DFT results

According to r²SCAN, Sr4Ag2O (space group I4/mmm) has a principal component of the electric field gradient at the silver site of 4.33 ×10²¹ V/m², an electric field gradient asymmetry η at the silver nucleus of 0.00, a principal component of the electric field gradient at the oxygen site of 3.87 ×10²¹ V/m², an electric field gradient asymmetry η at the oxygen nucleus of 0.00, an absolute value of eQV_zz/h at the oxygen nucleus of 2.40 MHz and a highest-frequency O NQR line of 0.719 MHz.
According to r²SCAN, tetragonal YFeC (space group P4<sub>2</sub>/mmc, tetragonal) has a principal component of the electric field gradient at the yttrium site of -5.35 ×10²¹ V/m², an electric field gradient asymmetry η at the yttrium nucleus of 0.00, a principal component of the electric field gradient at the iron site of -15.5 ×10²¹ V/m², an electric field gradient asymmetry η at the iron nucleus of 0.02, a principal component of the electric field gradient at the carbon site of -2.52 ×10²¹ V/m² and an electric field gradient asymmetry η at the carbon nucleus of 0.17.
According to r²SCAN, orthorhombic Mg<sub>2</sub>AgAl (space group Pmmm, orthorhombic) has a principal component of the electric field gradient at the aluminum site of -0.29 ×10²¹ V/m², an electric field gradient asymmetry η at the aluminum nucleus of 0.49, an absolute value of eQV_zz/h at the aluminum nucleus of 1.03 MHz and a highest-frequency Al NQR line of 0.296 MHz.
According to r²SCAN+rVV10, triclinic C<sub>16</sub>H<sub>11</sub>CdIN<sub>2</sub>O (space group P-1, triclinic) has a principal component of the electric field gradient at the iodine site of 40.1 ×10²¹ V/m², an electric field gradient asymmetry η at the iodine nucleus of 0.16, an absolute value of eQV_zz/h at the iodine nucleus of 666 MHz and a highest-frequency I NQR line of 199 MHz.
At the r²SCAN level, Y2IrPtC (space group P4/mmm) shows a principal component of the electric field gradient at the yttrium site of -12.4 ×10²¹ V/m², an electric field gradient asymmetry η at the yttrium nucleus of 0.43, a principal component of the electric field gradient at the carbon site of -3.70 ×10²¹ V/m² and an electric field gradient asymmetry η at the carbon nucleus of 0.00.
According to r²SCAN, orthorhombic Y<sub>2</sub>GaSi<sub>2</sub> (space group Immm, orthorhombic) has a principal component of the electric field gradient at the yttrium site of 1.78 ×10²¹ V/m², an electric field gradient asymmetry η at the yttrium nucleus of 1, a principal component of the electric field gradient at the gallium site of -6.53 ×10²¹ V/m², an electric field gradient asymmetry η at the gallium nucleus of 0.61, an absolute value of eQV_zz/h at the gallium nucleus of 27.0 MHz and a highest-frequency Ga NQR line of 14.3 MHz.
At the r²SCAN level, trigonal Ti<sub>4</sub>Ge<sub>2</sub>CO (space group P-3m1, trigonal) shows a principal component of the electric field gradient at the germanium site of -19.8 ×10²¹ V/m², an electric field gradient asymmetry η at the germanium nucleus of 0.00, an absolute value of eQV_zz/h at the germanium nucleus of 93.7 MHz, a highest-frequency Ge NQR line of 15.6 MHz, a principal component of the electric field gradient at the carbon site of 0.21 ×10²¹ V/m² and an electric field gradient asymmetry η at the carbon nucleus of 0.00.
At the r²SCAN+rVV10 level, Ba2YAlSe5 (space group P-1) shows a principal component of the electric field gradient at the yttrium site of 2.37 ×10²¹ V/m², an electric field gradient asymmetry η at the yttrium nucleus of 0.90, a principal component of the electric field gradient at the aluminum site of 1.29 ×10²¹ V/m², an electric field gradient asymmetry η at the aluminum nucleus of 0.93, an absolute value of eQV_zz/h at the aluminum nucleus of 4.58 MHz and a highest-frequency Al NQR line of 1.22 MHz.
According to r²SCAN, tetragonal Np<sub>2</sub>Pd<sub>2</sub>In (space group P4/mbm, tetragonal) has a principal component of the electric field gradient at the palladium site of 10.2 ×10²¹ V/m², an electric field gradient asymmetry η at the palladium nucleus of 0.50, an absolute value of eQV_zz/h at the palladium nucleus of 163 MHz, a highest-frequency Pd NQR line of 46.8 MHz, a principal component of the electric field gradient at the indium site of 5.98 ×10²¹ V/m² and an electric field gradient asymmetry η at the indium nucleus of 0.22.
At the r²SCAN level, hexagonal Hf<sub>6</sub>RhIn<sub>2</sub> (space group P-62m, hexagonal) shows a principal component of the electric field gradient at the rhodium site of 20.4 ×10²¹ V/m², an electric field gradient asymmetry η at the rhodium nucleus of 0.00, a principal component of the electric field gradient at the indium site of 16.4 ×10²¹ V/m², an electric field gradient asymmetry η at the indium nucleus of 0.00, an absolute value of eQV_zz/h at the indium nucleus of 307 MHz and a highest-frequency In NQR line of 51.2 MHz.
At the r²SCAN level, K6RhF12 (space group P-1) shows a principal component of the electric field gradient at the rhodium site of -25.4 ×10²¹ V/m² and an electric field gradient asymmetry η at the rhodium nucleus of 0.07.
According to r²SCAN, trigonal ScMg<sub>3</sub>Ir<sub>8</sub> (space group P3m1, trigonal) has a principal component of the electric field gradient at the scandium site of 0.27 ×10²¹ V/m², an electric field gradient asymmetry η at the scandium nucleus of 0.00, an absolute value of eQV_zz/h at the scandium nucleus of 1.43 MHz and a highest-frequency Sc NQR line of 0.306 MHz.
According to r²SCAN, orthorhombic cesium hypophosphite (space group Pnma, orthorhombic) has a principal component of the electric field gradient at the oxygen site of 7.13 ×10²¹ V/m², an electric field gradient asymmetry η at the oxygen nucleus of 0.20, an absolute value of eQV_zz/h at the oxygen nucleus of 4.42 MHz and a highest-frequency O NQR line of 1.31 MHz.
According to r²SCAN, FeIr3 (space group Pmmn) has a principal component of the electric field gradient at the iron site of -0.74 ×10²¹ V/m² and an electric field gradient asymmetry η at the iron nucleus of 0.81.
At the r²SCAN+rVV10 level, RbAgAl2Cl8 (space group P-3) shows a principal component of the electric field gradient at the rubidium site of 0.37 ×10²¹ V/m², an electric field gradient asymmetry η at the rubidium nucleus of 0.00, an absolute value of eQV_zz/h at the rubidium nucleus of 1.20 MHz, a highest-frequency Rb NQR line of 0.600 MHz, a principal component of the electric field gradient at the silver site of -1.13 ×10²¹ V/m² and an electric field gradient asymmetry η at the silver nucleus of 0.00.
At the r²SCAN level, orthorhombic Ti<sub>3</sub>TaMo<sub>8</sub> (space group Immm, orthorhombic) shows a principal component of the electric field gradient at the tantalum site of -1.96 ×10²¹ V/m², an electric field gradient asymmetry η at the tantalum nucleus of 0.24, an absolute value of eQV_zz/h at the tantalum nucleus of 150 MHz and a highest-frequency Ta NQR line of 31.9 MHz.